With DFT-HSE06, we obtain for V_O–F complex near the a-SiO2/a-InGaZnO4 interface, model 2 (2.3 Å into the amorphous InGaZnO4 from interface 1) (remark: one site in one model; not checked against measurements) a binding energy of F relative to a free F atom (positive if bound), charge state +1 before and after binding of 5.85 eV. Calculations on Sn on Ga's site with added F near the interface of amorphous Al2O3 on amorphous InGaZnO4 (0.6 Å into the amorphous InGaZnO4 from interface 1) with DFT-HSE06 (remark: one site in one model; not checked against measurements) yield an E_bind of F (isolated-atom reference, positive = stable against loss of the atom), E_F at mid-gap of amorphous InGaZnO4 of 1.29 eV and a dissociation energy for release of a free F atom, E_F = E_CBM of a-InGaZnO4 of 2.60 eV.